When a bilayer of SnSSe (S-Sn-Se from the bottom) on SnSSe (Se-Sn-S from the bottom) in AcB CaB stacking (bottom-up stacking notation, uppercase anions) is calculated with optB86b-vdW (remark: not checked against measurements), the valence band maximum relative to the vacuum above is -6.125 eV and the conduction band minimum relative to the vacuum above is -5.367 eV.
We ran rev-vdW-DF2 with spin-orbit coupling on a bilayer of WSiGeN4 (N-Si-N-W-N-Ge-N from the bottom) on WSiGeN4 (N-Ge-N-W-N-Si-N from the bottom) in AbBcBbA CbBaBbC stacking (bottom-up stacking notation, uppercase anions) (remark: not checked against measurements) and found that its valence band maximum relative to the vacuum above (at Γ) is -5.705 eV, its share of the valence band maximum on layer 1 from the bottom is 50 %, its share of the valence band maximum on layer 2 from the bottom is 50 %, its conduction band minimum relative to the vacuum above (at K) is -4.087 eV, its share of the conduction band minimum on layer 1 from the bottom is 50 % and its share of the conduction band minimum on layer 2 from the bottom is 50 %.
We ran rev-vdW-DF2 with spin-orbit coupling on a bilayer of PtSSe (S-Pt-Se from the bottom) on PtSSe (Se-Pt-S from the bottom) in AcB CbA stacking (sites lettered from the bottom, anions in capitals) (remark: not checked against measurements) and found that its valence band maximum relative to the vacuum above (at 0.25 of the way from Γ to K) is -5.280 eV, its share of the valence band maximum on layer 1 from the bottom is 50 %, its share of the valence band maximum on layer 2 from the bottom is 50 %, its conduction band minimum relative to the vacuum above (at 0.50 of the way from Γ to M) is -4.494 eV, its share of the conduction band minimum on layer 1 from the bottom is 50 % and its share of the conduction band minimum on layer 2 from the bottom is 50 %.
When monolayer PbTe in the SnS structure (optimized from a polar starting geometry) is calculated with HSE06 on r2SCAN+rVV10 geometries (remark: not checked against measurements; it has no polar well), the valence band maximum relative to the vacuum above (at 0.83 of the way from Γ to Y) is -4.785 eV and the conduction band minimum relative to the vacuum above (at 0.89 of the way from Γ to Y) is -3.107 eV.